RPBE//r2SCAN+rVV10 predicts that the reaction Al(CH3)* + 2 F* → Al vacancy + AlF2(CH3)(g) at a top Al atom (originally bonded to 6 F) on six-coordinate site of α-AlF3(01-12) (simulation cell with a 1.92 nm² cross-section parallel to the surface) (remark: not checked against measurements) has a desorption energy of the etch product of 2.89 eV.